Simulation summary

Calculations on a neutral strontium vacancy (V$_\text{Sr}$) in Sr$_{2}$SnO$_{4}$ (P4$_{2}$/ncm) (Sr-rich limit) with r²SCAN yield an energy of formation with atoms fixed at their unrelaxed positions of 10.31 eV and a change in net magnetisation of 2 μB.
Calculations on a neutral calcium vacancy (V$_\text{Ca}$) in CaGeN$_{2}$ (I-42d) (Ca-rich limit) with r²SCAN yield an energy of formation with atoms fixed at their unrelaxed positions of 7.26 eV.
With r²SCAN, we obtain for a neutral ruthenium vacancy (V$_\text{Ru}$) in Ru$_{4}$Si$_{3}$ (Pnma) (Wyckoff 4c, x = 0.35, y = 0.25, z = 0.24, ruthenium-rich) an energy of formation with atoms fixed at their unrelaxed positions of 1.78 eV and a change in net magnetisation of 0.0 μB.
With r²SCAN, we obtain for a neutral antimony vacancy (V$_\text{Sb}$) in ζ-Cu$_{10}$Sb$_{3}$ (Sb-rich limit) (remark: ends as Cu on Sb's site beside a vacancy of Cu) an energy of formation with atoms fixed at their unrelaxed positions of 1.41 eV and a change in net magnetisation of 0.0 μB.
With r²SCAN, we obtain for a neutral lanthanum vacancy (V$_\text{La}$) in LaNi$_{2}$AsN (Cmcm) (La-rich limit) an energy of formation with atoms fixed at their unrelaxed positions of 6.57 eV and a change in net magnetisation of 0.0 μB.
With r²SCAN, we obtain for a neutral silicon vacancy (V$_\text{Si}$) in YCo$_{9}$Si$_{2}$ (I4$_{1}$/amd) (Si-rich limit) an energy of formation with atoms fixed at their unrelaxed positions of 3.18 eV and a change in net magnetisation of 3.4 μB.
Calculations on a neutral scandium vacancy (V$_\text{Sc}$) in ScZr$_{4}$N$_{5}$ (I4/m) (Sc-rich limit) with r²SCAN yield an energy of formation with atoms fixed at their unrelaxed positions of 4.21 eV and a change in net magnetisation of 0.0 μB.
Calculations on a neutral P vacancy in MgGeP2 (I-42d) (P-rich) with r²SCAN yield an energy of formation with atoms fixed at their unrelaxed positions of 2.72 eV and a change in net magnetisation of 1 μB.
With r²SCAN, we obtain for a neutral Nb vacancy in Ca2NbN3 (C2/c) (Nb-rich) an energy of formation with atoms fixed at their unrelaxed positions of 14.34 eV and a change in net magnetisation of 1 μB.
With r²SCAN, we obtain for a neutral scandium vacancy (V$_\text{Sc}$) in L12 ScAl$_{3}$ (Sc-rich limit) an energy of formation with atoms fixed at their unrelaxed positions of 2.69 eV and a change in net magnetisation of 0.0 μB.
With r²SCAN, we obtain for a neutral vanadium vacancy (Vac$_\text{V}$) in SnV$_{2}$O$_{7}$ (Pa-3) (V-rich limit) an energy of formation with atoms fixed at their unrelaxed positions of 17.24 eV and a change in net magnetisation of 1 μB.
With r²SCAN, we obtain for a neutral bismuth vacancy (V$_\text{Bi}$) in Bi$_{2}$O$_{2}$S (Pnnm) (Bi-rich limit) an energy of formation with atoms fixed at their unrelaxed positions of 6.57 eV.
With r²SCAN, we obtain for a neutral silicon vacancy (V$_\text{Si}$) in pyrite-type SiP$_{2}$ (Si-rich limit) (remark: ends as P on Si's site beside a vacancy of P) an energy of formation with atoms fixed at their unrelaxed positions of 3.31 eV.
With r²SCAN, we obtain for a neutral carbon vacancy (Vac$_\text{C}$) in V$_{2}$RhC (P6$_{3}$/mmc) (C-rich limit) an energy of formation with atoms fixed at their unrelaxed positions of 2.33 eV.
With r²SCAN, we obtain for a neutral oxygen vacancy (V$_\text{O}$) in YZnAsO (P4/nmm) (O-rich limit) an energy of formation with atoms fixed at their unrelaxed positions of 6.75 eV and a change in net magnetisation of 0.0 μB.
Calculations on a neutral rhodium vacancy (V$_\text{Rh}$) in TbRhSn (P-62m) (2d site at (1/3, 2/3, 0.5), Rh-rich limit) with r²SCAN yield an energy of formation with atoms fixed at their unrelaxed positions of 1.76 eV and a change in total magnetization ΔM (4f moments not counted) of 0.0 μB.
Calculations on a neutral magnesium vacancy (V$_\text{Mg}$) in Mg$_{2}$GaPN$_{4}$ (Pmn2$_{1}$) (Mg-rich limit) with r²SCAN yield an energy of formation with atoms fixed at their unrelaxed positions of 6.83 eV and a change in net magnetisation of 2 μB.
Calculations on a neutral carbon vacancy (V$_\text{C}$) in Ti$_{2}$CN (P4/mmm) (C-rich limit) with r²SCAN yield an energy of formation with atoms fixed at their unrelaxed positions of 1.44 eV and a change in net magnetisation of 0.0 μB.
Calculations on a neutral vanadium vacancy (Vac$_\text{V}$) in tetragonal zircon BiVO$_{4}$ (I4$_{1}$/amd) (V-rich limit) with r²SCAN yield an energy of formation with atoms fixed at their unrelaxed positions of 16.76 eV and a change in net magnetisation of 1 μB.
With r²SCAN, we obtain for a neutral copper vacancy (V$_\text{Cu}$) in Sc$_{2}$Mg$_{3}$Cu$_{2}$ (Cmmm) (Cu-rich limit) an energy of formation with atoms fixed at their unrelaxed positions of 1.34 eV and a change in net magnetisation of 0.0 μB.
With r²SCAN, we obtain for a neutral vacant barium site in pabstite (BaSnSi3O9) (Ba-rich) an energy of formation with atoms fixed at their unrelaxed positions of 12.32 eV and a change in net magnetisation of 2 μB.
With r²SCAN, we obtain for a neutral germanium vacancy (V$_\text{Ge}$) in MnFe$_{2}$Ge$_{3}$ (Cmmm) (Wyckoff position 2b (0.5, 0, 0), in the Ge-rich limit) an energy of formation with atoms fixed at their unrelaxed positions of 2.14 eV and a change in net magnetisation of 1.6 μB.
With r2SCAN+rVV10, we obtain for a neutral cadmium vacancy (V$_\text{Cd}$) in HgCdTe$_{2}$ (P-4m2) (Cd-rich limit) an energy of formation with atoms fixed at their unrelaxed positions of 2.77 eV and a change in net magnetisation of 0.0 μB.
With r²SCAN, we obtain for a neutral palladium vacancy (V$_\text{Pd}$) in Fe$_{2}$Pd$_{7}$ (Fmmm) (4a site (0, 0, 0), Pd-rich conditions) an energy of formation with atoms fixed at their unrelaxed positions of 1.49 eV and a change in net magnetisation of -0.3 μB.